Relaxed structures from a DFT study of Au on In's site in InP (F-43m)

They can include metastable forms, forms that only their symmetry keeps from distorting, and reference structures, such as a clean host or a free molecule. Many lattices were held, and may come from another functional. Learned potentials proposed many of the starting structures, and made any amorphous part.

A supercell with the defect (1 Au, 107 In and 108 P atoms, charge -2), relaxed in r2SCAN:
216
Lattice="0 0 17.7201 0 17.7203 0 -17.7203 0 0" pbc="T T T"
In -14.776 2.956 0
In 0.001 5.897 0.001
In -5.906 11.824 -0.001
In -8.851 14.766 0.001
P -16.243 1.474 1.477
P -10.335 1.478 1.474
P -4.427 1.475 1.454
P -13.289 4.431 1.478
P -7.38 4.426 1.474
P -1.482 4.433 1.479
P -16.243 7.386 1.477
P -10.337 7.382 1.477
P -4.431 7.381 1.474
P -13.293 10.339 1.476
P -7.383 10.337 1.478
P -1.476 10.34 1.473
P -16.248 13.295 1.472
P -10.34 13.291 1.477
P -4.426 13.29 1.478
P -13.294 16.243 1.473
P -7.386 16.247 1.479
P -1.48 16.247 1.453
In -2.954 0 2.929
In -5.891 2.938 2.936
In -0.001 2.956 2.944
In -8.854 5.901 2.949
In -14.773 11.82 2.947
In -2.957 11.816 2.95
In -11.817 14.77 2.949
In -5.908 14.766 2.945
In -0.015 14.783 2.933
In -14.77 0.005 2.95
In -11.812 2.952 2.95
In -14.769 5.906 2.951
In -2.951 5.905 2.952
In -11.816 8.862 2.951
In -5.903 8.857 2.95
In -0.004 8.863 2.95
In -8.861 11.817 2.952
In -8.858 17.716 2.952
P -13.289 1.479 4.432
P -7.38 1.478 4.427
P -1.479 1.476 4.424
P -16.242 4.431 4.432
P -10.336 4.43 4.429
P -4.432 4.428 4.428
P -13.29 7.383 4.43
P -7.383 7.382 4.429
P -1.476 7.386 4.432
P -16.244 10.339 4.428
P -10.338 10.337 4.43
P -4.431 10.336 4.431
P -13.292 13.291 4.428
P -7.384 13.29 4.432
P -1.477 13.294 4.426
P -16.247 16.243 4.426
P -10.34 16.243 4.432
P -4.429 16.244 4.424
In -11.815 0.001 5.906
In -5.9 0.002 5.906
In -0.006 0 5.905
In -2.954 2.949 5.906
In -14.77 2.952 5.909
In -8.855 2.952 5.904
In -11.813 5.905 5.907
In -5.905 5.904 5.906
In -0.005 5.902 5.908
In -14.769 8.862 5.905
In -8.858 8.86 5.905
In -2.956 8.859 5.906
In -11.814 11.817 5.906
In -5.906 11.816 5.909
In -0.002 11.819 5.903
In -14.771 14.77 5.903
In -8.858 14.769 5.907
In -2.954 14.771 5.906
P -16.246 1.478 7.385
P -10.338 1.478 7.382
P -4.427 1.475 7.39
P -13.291 4.43 7.384
P -7.383 4.43 7.383
P -1.476 4.426 7.386
P -16.243 7.382 7.383
P -10.336 7.383 7.384
P -4.431 7.385 7.382
P -13.29 10.337 7.383
P -7.384 10.337 7.385
P -1.477 10.336 7.381
P -16.243 13.291 7.381
P -10.336 13.291 7.384
P -4.431 13.293 7.385
P -13.288 16.243 7.38
P -7.381 16.243 7.385
P -1.478 16.245 7.388
In -8.858 0.003 8.862
In -2.953 -0.001 8.886
In -0.015 2.939 8.878
In -11.816 2.952 8.865
In -5.906 2.954 8.869
In -14.772 5.901 8.866
In -8.858 5.903 8.862
In -2.959 5.902 8.862
In -11.815 8.86 8.863
In -5.903 8.861 8.863
In -0.002 8.86 8.863
In -14.768 11.817 8.859
In -8.855 11.82 8.865
In -2.951 11.817 8.864
In -17.719 14.766 8.869
In -11.813 14.769 8.863
In -5.893 14.78 8.878
In -14.769 17.716 8.862
P -13.293 1.478 10.34
P -7.383 1.472 10.337
P -16.246 4.426 10.34
P -10.338 4.43 10.337
P -4.425 4.43 10.338
P -13.291 7.382 10.337
P -7.383 7.385 10.337
P -1.476 7.381 10.339
P -16.243 10.337 10.337
P -10.335 10.337 10.337
P -4.431 10.34 10.34
P -13.288 13.29 10.337
P -7.38 13.293 10.34
P -1.481 13.289 10.334
P -16.241 16.247 10.335
P -10.335 16.243 10.34
P -1.477 1.473 10.36
P -4.427 16.244 10.359
In -11.814 0.002 11.82
In -14.785 2.939 11.829
In -8.851 2.954 11.814
In -11.814 5.904 11.815
In -5.907 5.899 11.813
In -0.012 5.888 11.828
In -14.77 8.857 11.817
In -8.857 8.861 11.817
In -2.954 8.862 11.82
In -11.811 11.816 11.815
In -5.892 11.833 11.828
In -0.001 11.824 11.814
In -14.776 14.766 11.812
In -8.842 14.78 11.828
In -5.861 0.049 11.858
In -3.006 2.906 11.859
In -2.9 14.81 11.857
In -0.042 17.667 11.86
P -16.266 1.475 13.293
P -10.33 1.475 13.293
P -13.292 4.428 13.288
P -7.382 4.43 13.295
P -1.479 4.408 13.291
P -16.247 7.381 13.29
P -10.338 7.385 13.289
P -4.428 7.378 13.292
P -13.289 10.336 13.289
P -7.38 10.34 13.289
P -1.479 10.344 13.292
P -16.243 13.29 13.294
P -10.335 13.293 13.289
P -4.428 13.313 13.292
P -13.296 16.244 13.291
P -7.361 16.244 13.293
P -4.355 1.4 13.365
P -1.552 16.318 13.361
In -5.862 2.906 14.714
In -0.046 14.813 14.713
In -14.791 0 14.766
In -8.834 -0.001 14.767
Au -2.956 0.002 14.765
In -11.814 2.949 14.766
In -0.046 2.911 14.819
In -14.769 5.905 14.769
In -8.858 5.902 14.762
In -2.952 5.884 14.768
In -11.815 8.859 14.764
In -5.901 8.862 14.766
In -0.006 8.86 14.765
In -14.771 11.816 14.763
In -8.856 11.817 14.769
In -2.953 11.84 14.767
In -11.814 14.772 14.766
In -5.863 14.81 14.82
P -1.551 1.405 16.169
P -13.296 1.476 16.241
P -7.36 1.473 16.243
P -16.242 4.433 16.238
P -10.334 4.426 16.244
P -4.429 4.408 16.241
P -13.288 7.386 16.244
P -7.381 7.381 16.244
P -1.478 7.379 16.242
P -16.247 10.34 16.244
P -10.339 10.336 16.243
P -4.428 10.344 16.241
P -13.295 13.294 16.243
P -7.386 13.289 16.239
P -1.48 13.315 16.24
P -16.267 16.247 16.24
P -10.332 16.245 16.242
P -4.359 16.318 16.169
In -11.815 0 17.714
In -0.045 0.054 17.674
In -8.842 2.939 17.705
In -2.901 2.911 17.674
In -11.813 5.902 17.715
In -5.892 5.888 17.707
In -14.77 8.863 17.716
In -8.858 8.86 17.718
In -2.955 8.861 17.714
In -11.818 11.819 17.718
In -0.015 11.833 17.705
In -14.787 14.783 17.705
In -3.007 14.813 17.675
In -5.861 17.667 17.678
